formula  space group  system  functional  calculated energy gap [eV]
tetragonal SrPdAuSi2 (100)  I-4m2, No. 119  6.5 Å film  hybrid DFT (HSE06)  0.00